Computed values

ordered Sn0.6Si0.1Ge0.3 in R3m, #160
functional: PET-OMAD-S (machine-learned potential)
bulk modulus: 47 GPa

PtPd4InGe in P4/mmm, #123, point defect Ag_Pt, site fraction 1/4
functional: optB88-vdW
density of states within about 0.4 eV of the Fermi level: 0.335 states/eV per atom

ordered BaSe0.8Te0.2 in Immm, #71, (100) surface plane, d_slab = 4.7 Å
functional: HSE06 hybrid DFT
calculated smallest direct gap: 3.081 eV

Sc2ZrN3 in Immm, #71, (001) surface plane, d_slab = 9.5 Å
functional: DFT (PBEsol)
work function: 2.36 eV

Ba2ZrCrO6 in Fm-3m, In substituting for Cr, 1 in 4
functional: HSE06 hybrid DFT
density of states within about 0.4 eV of the Fermi level: 0.285 states/eV per atom
spin polarisation near the Fermi level: 59.03 %
net spin moment of the cell: 5.012 μB
largest spin moment on one atom: 1.698 μB

MnP-type VS
functional: HSE06 hybrid DFT
density of states within about 0.2 eV of the Fermi level: 0.612 states/eV per atom

ordered AlAs0.75Sb0.25 in Cm, #8
functional: DFT (PBEsol)
bulk modulus: 66 GPa

BaInP in Pnma, #62, point defect Sb_P, site fraction 1/8
functional: r2SCAN+D3(BJ)+SOC
remark: doubtful: it includes the strain energy of another functional's geometry
substitution energy: 0.38 eV

FeCr2Se4 in C2/m, (110) surface, 6.8 Å film
functional: DFT (PBEsol)
surface energy: 0.81 J/m²

BaIrGe in P213, #198, (001) surface plane, d_slab = 6.7 Å
functional: HSE06 hybrid DFT
remark: doubtful
electron affinity: 2.61 eV

Pd5CuIn4 in P4/mmm, #123, (110) surface plane, d_slab = 4.5 Å
functional: DFT (PBEsol)
work function: 4.57 eV

TaMnCoAl in F-43m, #216
functional: MACE-MPA-0 (machine-learned potential)
shear modulus (Hill average): 100.1 GPa
Young's modulus (Hill average): 260.1 GPa
elastic constant C11: 316.5 GPa
elastic constant C12: 166.2 GPa
elastic constant C44: 121.3 GPa
Poisson's ratio (Hill average): 0.299